Simulation summary

Ru(0001)-p(2×2)-O (θ = 1/4, hcp sites), surface Ru atom (bonded to 9 Ru, and to Ga of the adsorbate; 1.2 Å below the adsorbate-free surface's top heavy atom) beside reacted GaCl3 (split into ClGa (on Ru) and 2 × Cl (on Ru)), at a coverage of 0.99/nm² by PBEsol ΔSCF on r2SCAN+rVV10 geometries (remark: its lab check passed, but had no case like this; other products may be lower) -> BE(Ru 3d5/2) relative to the Fermi edge with single-line experimental calibration 279.45 eV, Ru 3d5/2 BE shift from the substrate signal -0.54 eV